First-principles data

When a neutral O interstitial defect in TaS₂ [R3̄m] (in the sulfur-rich limit, using a cell of 24 atoms) is calculated with vdW-DF-C09 (remark: doubtful: it includes the strain energy of another functional's geometry), the energy of formation is -0.03 eV.

We ran PET-OMat-S (machine-learned potential) on a neutral Ti-on-Sr antisite (site 1 of 2) in BaSr2Ti2SnO9 [P3m1] (30-atom cell, from the pure elements) and found that its energy of formation is 2.43 eV.

When a neutral Li-on-Bi antisite defect in LiBiSe₂ [R3̄m] (28-atom simulation cell, with respect to the elemental phases) is calculated with PBE+D3(BJ) (remark: doubtful: it includes the strain energy of another functional's geometry), the energy of formation is 0.60 eV.

When a neutral Te vacancy (next to 3 Nb) in NbWSe2Te2 [P3m1] (24-atom cell, from the pure elements) is calculated with PBE+D3(BJ), the energy of formation is 2.00 eV.

We ran GGA-PBE on a neutral B vacancy (3-fold site) in Ru2B3 [P63/mmc] (40-atom cell, Ru-rich) and found that its energy of formation is 1.14 eV.

We ran GGA-PBE on a neutral vacancy on the N sublattice (next to 2 Hf and 3 W) in HfWN₂ [P6̄m2] (32-atom simulation cell, with respect to the elemental phases) and found that its energy of formation is 1.39 eV.

When a neutral vacancy on the Se sublattice (next to 3 Pt) in TiPtSe₄ [P3̄m1] (24-atom simulation cell, with respect to the elemental phases) is calculated with PBE+D3(BJ), the energy of formation is 1.93 eV.

We ran PET-OMat-S (machine-learned potential) on a neutral N interstitial in Fe2Ni [Immm] (27-atom cell, Fe-rich) and found that its energy of formation is -0.08 eV.

We ran PET-OMat-S (machine-learned potential) on a neutral vacancy on the Zr sublattice in ZrN [P6₃/mmc] (in the zirconium-rich limit, using a cell of 36 atoms) and found that its energy of formation is 4.00 eV.

When a neutral vacancy on the C sublattice (next to 4 Mo and 2 W) in WMoC₂ [Pmm2] (32-atom simulation cell, with respect to the elemental phases) is calculated with PET-OMat-S (machine-learned potential), the energy of formation is 2.42 eV.

When the neutral S self-interstitial in Pb₂SSe [R3̄m] (28-atom simulation cell, with respect to the elemental phases) is calculated with GGA-PBE, the energy of formation is 1.28 eV.

When a neutral In-on-Sb antisite defect (site 1 of 6) in InGaAl₄Sb₆ [P3m1] (36-atom simulation cell, with respect to the elemental phases) is calculated with r²SCAN (remark: doubtful: it includes the strain energy of another functional's geometry), the energy of formation is 2.20 eV.